{"formula": "Ge₃Si₂C", "sg": "P3m1", "case": "(112̄0)-oriented surface, 9.3 Å slab", "xc": "DFT-PBEsol", "surface energy [J/m2]": 0.90}
{"formula": "Ba₄PbAt₄", "sg": "C2/m", "case": "(001)-oriented surface, 10.6 Å slab", "xc": "N12-SX", "remark": "doubtful: it includes the strain energy of another functional's geometry", "surface energy [J/m2]": 0.07}